Simulation summary

the intermediate in the aqueous oxidation of the Si-Ge bond of SiH2(GeH3)-GeH3 (a cluster model of SiGe) by HO2⁻, no further explicit waters, etchant at 1 mol/L, multistep oxidation; at this point: adduct by ωB97M-V/SMD//B3LYP-D4 → WBI of the Si–Ge bond to the leaving group 0.90, IAO charge on the central Si atom 0.63 e, intrinsic atomic orbital (IAO) charge of the departing germanium 0.15 e, Si-O Wiberg bond order (new bond) 0.44
third transition state in the aqueous oxidation of the Si-Ge bond of Si(OH)-Ge at a corner of a ten-atom cage cut from silicon and capped with H, as on a (111) face, with Si elsewhere (a cluster model of SiGe) by H2O2, 3 further explicit waters, etchant at 1 mol/L, multistep oxidation; at this point: Ge-O forms, Si-Ge breaks, O-O breaks and 3 H transfers by ωB97M-V/SMD//B3LYP-D4 → WBI of the Si–Ge bond to the leaving group 0.62, IAO charge on the central Si atom 0.78 e, intrinsic atomic orbital (IAO) charge of the departing germanium -0.01 e